First-principles data

At the r²SCANh level, monoclinic LiBeB3N4 (space group C2, No. 5) shows a net magnetization of 0.0 Bohr magnetons per atom.
At the r²SCAN+U level, cubic Tl2GeMoF6 (space group Fm-3m, No. 225) shows a net magnetization of 0.0 Bohr magnetons per atom.
At the r²SCAN+rVV10 level, orthorhombic RbYbBr3 (space group Pnma, No. 62) shows a ρ of 4.87 g/cm3, an energy above the convex hull of competing phases of 9 meV per atom and a cohesive energy E_c of 3.64 eV atom⁻¹.
According to r²SCAN, monoclinic CaFeVO5 (space group C2/c, No. 15) has an E(lowest non-FM order) − E(FM) of -231 meV per magnetic atom.